| Crystal | Space group | System | Method | Density of states N(E) averaged over approximately EF ± 0.4 eV [states/eV per atom] |
|---|---|---|---|---|
| MgSnSb2 | R3m | Cu substituting for Mg, 14.3% Cu | AM05 | 0.263 |